Calculated properties

## InTeI, free-standing 2D crystal, +0.75% uniaxial strain along a shortest lattice vector
RPBE results
energy relative to the unstrained cell: 0.199 meV/atom
uniaxial stress, positive in tension: 0.142 N/m

## cubic ZnCd3O4 (No. 215), +0.5% biaxial strain in the (111) plane
DFT-LDA results
energy relative to the unstrained cell: 0.346 meV/atom
mean in-plane stress, positive in tension: 0.762 GPa

## tetragonal WPt3 (No. 139), -2.25% biaxial strain in the (001) plane
PET-OMat-S (machine-learned potential) results
energy relative to the unstrained cell: 19.11 meV/atom
mean in-plane stress, positive in tension: -9.170 GPa

## Si2N2O (Cmc21), +3% biaxial strain in the (001) plane
DFT-LDA results
energy relative to the unstrained cell: 24.00 meV/atom
mean in-plane stress, positive in tension: 10.94 GPa

## Hf3N4 (I-43d), +1.6% biaxial strain in the (001) plane
DFT (PBEsol) results
energy relative to the unstrained cell: 1.558 meV/atom
mean in-plane stress, positive in tension: 1.296 GPa

## β-SnSe (Cmcm), +2% biaxial strain in the (010) plane
DFT-LDA results
energy relative to the unstrained cell: 7.571 meV/atom
mean in-plane stress, positive in tension: 2.493 GPa

## Pt2PdNiSi4 (Pm), +2% biaxial strain in the (100) plane
MACE-MPA-0 (machine-learned potential) results
energy relative to the unstrained cell: 8.224 meV/atom
mean in-plane stress, positive in tension: 4.427 GPa

## orthorhombic bismuth tungstate (No. 64), +2% uniaxial strain along [001]
r2SCAN meta-GGA results
energy relative to the unstrained cell: 3.598 meV/atom
uniaxial stress, positive in tension: 4.306 GPa

## tetragonal SnSiC2 (No. 115), +1% biaxial strain in the (100) plane, other dimensions held
DFT-LDA results
energy relative to the unstrained cell: 3.501 meV/atom
mean in-plane stress, positive in tension: 4.504 GPa

## Hf2SnSiO8 (I-4m2), +1.2% uniaxial strain along [110]
DFT (PBE) results
energy relative to the unstrained cell: 0.703 meV/atom
uniaxial stress, positive in tension: 1.540 GPa

## trigonal Ga3P2Sb (No. 156), -3% biaxial strain in the (0001) plane
PET-OMAD-S (machine-learned potential) results
energy relative to the unstrained cell: 19.07 meV/atom
mean in-plane stress, positive in tension: -4.630 GPa

## monoclinic SnSi5 (No. 11), -2% biaxial strain in the (001) plane
DFT (PBEsol) results
energy relative to the unstrained cell: 8.592 meV/atom
mean in-plane stress, positive in tension: -3.007 GPa

## orthorhombic CuBiSCl2 (No. 63), +2% uniaxial strain along [100], other dimensions held
PBE+D3(BJ) results
energy relative to the unstrained cell: 1.387 meV/atom
uniaxial stress, positive in tension: 1.302 GPa

## monoclinic NbS2Cl2 (No. 12), -2.4% uniaxial strain along [100], other dimensions held
MACE-MPA-0+D3(BJ) (machine-learned potential) results
energy relative to the unstrained cell: 4.162 meV/atom
uniaxial stress, positive in tension: -2.583 GPa

## 3C-SiC (F-43m), -1% biaxial strain in the (001) plane
PET-MAD-S 1.6+D3(BJ) (machine-learned potential) results
energy relative to the unstrained cell: 2.575 meV/atom
mean in-plane stress, positive in tension: -4.094 GPa

## L12 Ni3Fe (No. 221), -0.5% uniaxial strain along [001]
EAM (force field) results
energy relative to the unstrained cell: 0.189 meV/atom
uniaxial stress, positive in tension: -1.164 GPa